{"formula": "TiNb5C2As2", "sg": "Amm2, orthorhombic", "xc": "PET-MAD-S 1.6 (machine-learned potential)", "ΔH_f [eV per atom]": -0.78}
{"formula": "CaZrAs2O8", "sg": "C2/m", "xc": "r2SCAN", "ΔH_f [eV per atom]": -2.38}
{"formula": "YLu3S3O4", "sg": "Amm2, orthorhombic", "xc": "r2SCAN", "ΔH_f [eV per atom]": -3.14}
{"formula": "MgCu2TiS4", "sg": "I-4, tetragonal", "xc": "AM05", "ΔH_f [eV per atom]": -0.83}